{"compound": "clean Ir(111)", "system": "surface Ir atom (bonded to 9 Ir, and to Hf of the adsorbate; level with the adsorbate-free surface's top heavy atom) beside intact adsorbed HfI4, θ = 0.98 nm⁻²", "method": "r2SCAN on r2SCAN+rVV10 geometries", "remark": "partly dissociated, with a bond stretched by over 18%; at best metastable, as a reacted form is lower", "net Bader charge of the iridium atom in the ground state [e]": -0.35, "Bader charge of Ir with the core hole (hole charge included) [e]": -0.47}